When a VN(100) (Fm-3m)/Na4OI2(001) (I4/mmm) junction is calculated with r2SCAN+rVV10 (remark: this method failed a lab check: work of separation), the work of separation (WoS) is 0.356 J/m2. We ran r2SCAN+rVV10 with HSE06 band edges on a ScAlN2(110) (Pmc2_1) [wurtzite (10-10)]/AgYTe2(100) (P-42_1m) heterostructure, coincidence cell 2 and found that its valence band offset (ScAlN2 relative to AgYTe2) is -1.60 eV and its conduction band offset (ScAlN2 relative to AgYTe2) is 1.17 eV. When Cr3Si on AlGaAs2(110) is calculated with r²SCAN, the interface energy is 2.13 J/m2. When a TiN(100) (Fm-3m)/Mg2NF(001) (I4_1/amd) junction is calculated with r2SCAN+rVV10 (remark: this method failed a lab check: work of separation), the work of separation (WoS) is 2.12 J/m2.